Simulation summary

compound & system & method & remark & result \\
\hline
(0001) surface of β-Si$_{3}$N$_{4}$ covered with NH$_{2}$ (6.0 nm⁻²) and NH (6.0 nm⁻²) & reaction N-H* + N-Zr(C5H5)(NMe2)2* → (N)2Zr(C5H5)(NMe2)* + HNMe2 (later ligand exchange; following N-H* + ZrCp(NMe2)3 → N-Zr(C5H5)(NMe2)2* + HNMe2; the grafted Zr is bonded to one NH of the surface), 1.50 nm² cell & transition-state theory on rev-vdW-DF2//r²SCAN+rVV10 & r2SCAN+rVV10 missed its lab check on barriers; may be largely strain & log₁₀(k/s⁻¹) for barrier crossing at 100 °C 3.7; log₁₀(k/s⁻¹) for barrier crossing at 200 °C 5.6; log₁₀(k/s⁻¹) for barrier crossing at 300 °C 6.8; log₁₀(k/s⁻¹) for barrier crossing at 400 °C 7.6 \\
α-cristobalite SiO$_{2}$(101) slab with 4.9 single Si–OH groups per square nanometer of surface & reaction O-Si(SiCl3)Cl2* + NH3 → O-SiCl2(NH2)* + SiHCl3 (co-reactant's ligand exchange; following O-H* + Si2Cl6 → O-Si(SiCl3)Cl2* + HCl; the grafted Si is bonded to one O of the surface; SiCl3 = trichlorosilyl), 1.63 nm² cell & transition-state theory on HSE06-D3(BJ)//r²SCAN+rVV10 & r2SCAN+rVV10 missed its lab check on barriers & log10(k/s⁻¹) from the adsorbed state at 300 °C 3.2; log10(k/s⁻¹) from the adsorbed state at 400 °C 4.6 \\
Si(100)-2×1 fully terminated by H–Si–Si–H dimers & reaction Si-H* + TaCl5 → Si-Cl* + TaHCl4 (ligand's swap with surface hydrogen), 1.18 nm² cell & transition-state theory on rev-vdW-DF2//r²SCAN+rVV10 & not checked against measurements & log10(k/s⁻¹) from the adsorbed state at 300 °C 3.9; log10(k/s⁻¹) from the adsorbed state at 400 °C 5.1 \\
otherwise H-terminated Ge(001)-(2×1) & reaction GeH3C4H9(g) → GeH2C4H9* + H* (dissociative adsorption) at the two atoms of one dimer (bare Ge and bare Ge), 2.56 nm² cell & transition-state theory on HSE06-D3(BJ)//r²SCAN+rVV10 with a ωB97M-V cluster correction & r2SCAN+rVV10 missed its lab check on barriers & log10(k/s⁻¹) from the adsorbed state at 300 °C 6.7; log10(k/s⁻¹) from the adsorbed state at 400 °C 7.5; log10(k/s⁻¹) from the adsorbed state at 500 °C 8.1 \\